Calculations on one Ar atom in SiCO glass without hydrogen (carbon content 9 at.%, represented by Si42C10O64) with r²SCAN+rVV10 (remark: not checked against measurements; the glass is a bond-switching model; in some cells the top is approximate, as no saddle converged) yield a median permeation barrier over 5 cells (highest point on the lowest-barrier path through the glass, relative to the free gas) of 0.90 eV, a zero-point-corrected permeation barrier (maximum along the most favorable pathway through the glass, referenced to the isolated gas-phase species, median of 5 simulation cells) of 0.93 eV, an activation energy for diffusion, from the most stable site to the top of the easiest path through the glass (median of 5 cells) of 1.17 eV and a median ZPE-corrected diffusion barrier over 5 cells, from the most stable site to the highest point of the easiest path through the amorphous network of 1.19 eV. With r²SCAN on r²SCAN+rVV10 geometries, we obtain for one CH4 molecule in organosilicate glass (SiCOH) with CH2 as a quarter of its bridges (modelled as Si32C16O48H32) (at one cell's bottleneck, in a ring of 10 Si, 3 C and 7 O atoms, centred 1.65 Å from the nearest atom of the undisturbed glass, closest contact H to H 1.86 Å) (remark: not checked against measurements; the glass is a bond-switching model) a permeation activation energy E_P (maximum along the most favorable pathway through the glass, measured from the free gas) of 1.57 eV and a migration barrier from the lowest-energy site to the highest saddle point on the most favorable path through the glass of 1.68 eV. With r²SCAN+rVV10, we obtain for one NH3 molecule in amorphous SiOCN with 11 at.% H (Si40O40N18C10H14 model) (remark: not checked against measurements; the glass is a bond-switching model) a median permeation barrier over 5 cells (highest point on the lowest-barrier path through the glass, relative to the free gas) of 0.39 eV, a zero-point-corrected permeation barrier (maximum along the most favorable pathway through the glass, referenced to the isolated gas-phase species, median of 5 simulation cells) of 0.51 eV, an activation energy for diffusion, from the most stable site to the top of the easiest path through the glass (median of 5 cells) of 1.16 eV and a median ZPE-corrected diffusion barrier over 5 cells, from the most stable site to the highest point of the easiest path through the amorphous network of 1.20 eV. With r²SCAN on r²SCAN+rVV10 geometries, we obtain for one HF molecule in a-SiO2 after densification (at one cell's bottleneck, in a ring of 10 Si and 10 O atoms, centred 2.1 Å from the nearest atom of the undisturbed glass, closest contact H to O 1.61 Å) (remark: not checked against measurements; the glass is a bond-switching model) a permeation activation energy E_P (maximum along the most favorable pathway through the glass, measured from the free gas) of 0.41 eV and a migration barrier from the lowest-energy site to the highest saddle point on the most favorable path through the glass of 0.77 eV. Calculations on one HCl molecule in amorphous carbon-doped silicon oxide (SiCOH) with a methyl/Si molar ratio of one third (represented by Si30C10O55H30) (at one cell's bottleneck, in a ring of 13 Si and 13 O atoms, centred 1.07 Å from the nearest atom of the undisturbed glass, closest contact H to O 1.76 Å) with r²SCAN on r²SCAN+rVV10 geometries (remark: not checked against measurements; the glass is a bond-switching model; one of the path's saddles is unconfirmed, so the barrier may be too low; the top is approximate, as no saddle converged) yield a permeation activation energy E_P (maximum along the most favorable pathway through the glass, measured from the free gas) of 0.47 eV and a migration barrier from the lowest-energy site to the highest saddle point on the most favorable path through the glass of 0.72 eV. With r²SCAN+rVV10, we obtain for one triplet O2 molecule in Si4O5N2 in the amorphous state (remark: not checked against measurements; a learned potential made the glass; the search can miss sites where the gas takes an electron or reacts) a median permeation barrier over 5 cells (highest point on the lowest-barrier path through the glass, relative to the free gas) of 1.21 eV, a zero-point-corrected permeation barrier (maximum along the most favorable pathway through the glass, referenced to the isolated gas-phase species, median of 5 simulation cells) of 1.27 eV, an activation energy for diffusion, from the most stable site to the top of the easiest path through the glass (median of 5 cells) of 1.52 eV and a median ZPE-corrected diffusion barrier over 5 cells, from the most stable site to the highest point of the easiest path through the amorphous network of 1.56 eV. Calculations on one He atom in hydrogenated amorphous silicon carbon nitride (SiCN:H) with 21 at.% H (model composition Si46N32C26H28) (at one cell's bottleneck, in a ring of 8 Si, 4 C and 4 N atoms, centred 1.65 Å from the nearest atom of the undisturbed glass, closest contact He to H 1.86 Å) with PBE0-D3(BJ) on r²SCAN+rVV10 geometries (remark: not checked against measurements; the glass is a bond-switching model) yield a permeation activation energy E_P (maximum along the most favorable pathway through the glass, measured from the free gas) of 0.42 eV and a migration barrier from the lowest-energy site to the highest saddle point on the most favorable path through the glass of 0.47 eV. With rev-vdW-DF2 on r²SCAN+rVV10 geometries, we obtain for one Xe atom in Si27C18O45H54 model of porous organosilicate glass (SiCOH) with two methyls for every three silicon atoms (at one cell's bottleneck, centred 2.39 Å from the nearest atom of the undisturbed glass, closest contact Xe to H 3.01 Å) (remark: not checked against measurements; the glass is a bond-switching model; the gas only turns or shifts at the saddle; one of the path's saddles is unconfirmed, so the barrier may be too low; the top is approximate, as no saddle converged) a permeation activation energy E_P (maximum along the most favorable pathway through the glass, measured from the free gas) of -0.01 eV and a migration barrier from the lowest-energy site to the highest saddle point on the most favorable path through the glass of 0.25 eV. Calculations on one HCl molecule in borophosphosilicate glass with a 3:2:14 molar ratio of boron to phosphorus to silicon (model composition Si28B6P4O75) (at one cell's bottleneck, centred 1.49 Å from the nearest atom of the undisturbed glass, closest contact H to O 1.97 Å) with r²SCAN on r²SCAN+rVV10 geometries (remark: not checked against measurements; the glass is a bond-switching model; for the intact gas, which may also react with the glass; the gas reacts beyond the saddle) yield a permeation activation energy E_P (maximum along the most favorable pathway through the glass, measured from the free gas) of 2.07 eV and a migration barrier from the lowest-energy site to the highest saddle point on the most favorable path through the glass of 2.40 eV. Calculations on one N2 molecule in ZrO2 in the amorphous state with PBE0-D3(BJ) on r²SCAN+rVV10 geometries (remark: not checked against measurements; a learned potential made the glass; for the intact gas, which may also react with the glass; in some cells one of the path's saddles is unconfirmed, so the barrier may be too low, or a lower path may be missing) yield a median permeation barrier over 5 cells (highest point on the lowest-barrier path through the glass, relative to the free gas) of 5.17 eV and an activation energy for diffusion, from the most stable site to the top of the easiest path through the glass (median of 5 cells) of 3.62 eV. With PBE0-D3(BJ) on r²SCAN+rVV10 geometries, we obtain for one He atom in HfSiO4 in the amorphous state (at one cell's bottleneck, in a ring of 3 Hf, 2 Si and 5 O atoms, centred 2.01 Å from the nearest atom of the undisturbed glass, closest contact He to O 2.28 Å) (remark: not checked against measurements; a learned potential made the glass) a permeation activation energy E_P (maximum along the most favorable pathway through the glass, measured from the free gas) of 0.50 eV and a migration barrier from the lowest-energy site to the highest saddle point on the most favorable path through the glass of 0.53 eV. Calculations on one He atom in hydrogenated amorphous silicon carbon nitride (SiCN:H) with 39 at.% H (model composition Si36N22C28H54) (at one cell's bottleneck, centred 1.88 Å from the nearest atom of the undisturbed glass, closest contact He to H 2.17 Å) with r²SCAN on r²SCAN+rVV10 geometries (remark: not checked against measurements; the glass is a bond-switching model) yield a permeation activation energy E_P (maximum along the most favorable pathway through the glass, measured from the free gas) of 0.16 eV and a migration barrier from the lowest-energy site to the highest saddle point on the most favorable path through the glass of 0.15 eV. With rev-vdW-DF2 on r²SCAN+rVV10 geometries, we obtain for one Kr atom in hydrogenated amorphous carbon with 36 atomic percent hydrogen (simulated as C96H54) (at one cell's bottleneck, in a ring of 17 C atoms, centred 1.51 Å from the nearest atom of the undisturbed glass, closest contact Kr to H 2.21 Å) (remark: not checked against measurements; the glass is a bond-switching model) a permeation activation energy E_P (maximum along the most favorable pathway through the glass, measured from the free gas) of 3.14 eV and a migration barrier from the lowest-energy site to the highest saddle point on the most favorable path through the glass of 2.94 eV. Calculations on one N2 molecule in carbon-doped oxide (SiCOH) with one CH3 per Si (amorphous Si22C22O33H66 model) (at one cell's bottleneck, centred 1.54 Å from the nearest atom of the undisturbed glass, closest contact N to H 2.46 Å) with PBE0-D3(BJ) on r²SCAN+rVV10 geometries (remark: not checked against measurements; the glass is a bond-switching model; the gas only turns or shifts at the saddle; the top is approximate, as no saddle converged) yield a permeation activation energy E_P (maximum along the most favorable pathway through the glass, measured from the free gas) of 0.47 eV and a migration barrier from the lowest-energy site to the highest saddle point on the most favorable path through the glass of 0.62 eV. With rev-vdW-DF2 on r²SCAN+rVV10 geometries, we obtain for one CH4 molecule in amorphous SiO2 with one OH group per six Si atoms (Si36O75H6 model) (at one cell's bottleneck, centred 0.54 Å from the nearest atom of the undisturbed glass, closest contact H to O 2.27 Å) (remark: not checked against measurements; the glass is a bond-switching model) a permeation activation energy E_P (maximum along the most favorable pathway through the glass, measured from the free gas) of 0.90 eV and a migration barrier from the lowest-energy site to the highest saddle point on the most favorable path through the glass of 1.08 eV. Calculations on one H2 molecule in amorphous Al3O3N (at one cell's bottleneck, in a ring of 5 Al, 1 N and 4 O atoms, centred 1.59 Å from the nearest atom of the undisturbed glass, closest contact H to O 1.40 Å) with r²SCAN on r²SCAN+rVV10 geometries (remark: not checked against measurements; a learned potential made the glass; for the intact gas, which may also react with the glass) yield a permeation activation energy E_P (maximum along the most favorable pathway through the glass, measured from the free gas) of 2.04 eV and a migration barrier from the lowest-energy site to the highest saddle point on the most favorable path through the glass of 1.88 eV. With PBE0-D3(BJ) on r²SCAN+rVV10 geometries, we obtain for one H2 molecule in boron-doped amorphous silica (4 B per 15 Si, Si30B8O72 supercell) (at one cell's bottleneck, in a ring of 7 Si and 7 O atoms, centred 2.06 Å from the nearest atom of the undisturbed glass, closest contact H to O 2.16 Å) (remark: not checked against measurements; the glass is a bond-switching model) a permeation activation energy E_P (maximum along the most favorable pathway through the glass, measured from the free gas) of 0.34 eV and a migration barrier from the lowest-energy site to the highest saddle point on the most favorable path through the glass of 0.49 eV. Calculations on one Cl2 molecule in PSG with a 1:8 P:Si atomic ratio (modeled as Si32P4O74) (at one cell's bottleneck, in a ring of 9 Si, 1 P and 10 O atoms, centred 1.9 Å from the nearest atom of the undisturbed glass, closest contact Cl to O 2.76 Å) with PBE0-D3(BJ) on r²SCAN+rVV10 geometries (remark: not checked against measurements; the glass is a bond-switching model) yield a permeation activation energy E_P (maximum along the most favorable pathway through the glass, measured from the free gas) of 1.50 eV and a migration barrier from the lowest-energy site to the highest saddle point on the most favorable path through the glass of 1.49 eV. With rev-vdW-DF2 on r²SCAN+rVV10 geometries, we obtain for one Kr atom in hydrogenated amorphous silicon carbide (SiC:H) with 42% H (modelled as Si40C44H60) (at one cell's bottleneck, centred 1.64 Å from the nearest atom of the undisturbed glass, closest contact Kr to H 2.08 Å) (remark: not checked against measurements; the glass is a bond-switching model) a permeation activation energy E_P (maximum along the most favorable pathway through the glass, measured from the free gas) of 2.00 eV and a migration barrier from the lowest-energy site to the highest saddle point on the most favorable path through the glass of 1.72 eV. Calculations on one H2 molecule in amorphous HfO2 with rev-vdW-DF2 on r²SCAN+rVV10 geometries (remark: not checked against measurements; a learned potential made the glass; for the intact gas, which may also react with the glass; in some cells the gas reacts beyond the saddle, or a lower path may be missing) yield a median permeation barrier over 5 cells (highest point on the lowest-barrier path through the glass, relative to the free gas) of 2.01 eV and an activation energy for diffusion, from the most stable site to the top of the easiest path through the glass (median of 5 cells) of 1.78 eV. With PBE0-D3(BJ) on r²SCAN+rVV10 geometries, we obtain for one Ar atom in TiO2 in the amorphous state (at one cell's bottleneck, in a ring of 5 Ti and 5 O atoms, centred 1.46 Å from the nearest atom of the undisturbed glass, closest contact Ar to O 2.40 Å) (remark: not checked against measurements; a learned potential made the glass; bonds of the glass change; a lower path may be missing) a permeation activation energy E_P (maximum along the most favorable pathway through the glass, measured from the free gas) of 4.46 eV and a migration barrier from the lowest-energy site to the highest saddle point on the most favorable path through the glass of 3.42 eV. With r²SCAN+rVV10, we obtain for one Ar atom in amorphous sp²-bonded BN (at one cell's bottleneck, in a ring of 8 B and 8 N atoms, centred 2.03 Å from the nearest atom of the undisturbed glass, closest contact Ar to B 2.45 Å) (remark: not checked against measurements; the glass is a bond-switching model) a permeation activation energy E_P (maximum along the most favorable pathway through the glass, measured from the free gas) of 2.00 eV, a migration barrier from the lowest-energy site to the highest saddle point on the most favorable path through the glass of 1.94 eV and a ZPE correction to the permeation barrier of 0.03 eV. Calculations on one Ar atom in Al2O3 in the amorphous state with r²SCAN on r²SCAN+rVV10 geometries (remark: not checked against measurements; a learned potential made the glass; in some cells the gas only turns or shifts at the saddle, or a lower path may be missing) yield a median permeation barrier over 5 cells (highest point on the lowest-barrier path through the glass, relative to the free gas) of 5.22 eV. With PBE0-D3(BJ) on r²SCAN+rVV10 geometries, we obtain for one NO molecule in hydrogenated amorphous silicon nitride (a-SiN:H, 20 at.% H, Si44N62H26 supercell) (at one cell's bottleneck, centred 1.28 Å from the nearest atom of the undisturbed glass, closest contact O to H 2.04 Å) (remark: not checked against measurements; the glass is a bond-switching model; the search can miss sites where the gas takes an electron or reacts; for the intact gas, which may also react with the glass; the gas reacts beyond the saddle) a permeation activation energy E_P (maximum along the most favorable pathway through the glass, measured from the free gas) of 2.72 eV and a migration barrier from the lowest-energy site to the highest saddle point on the most favorable path through the glass of 3.11 eV.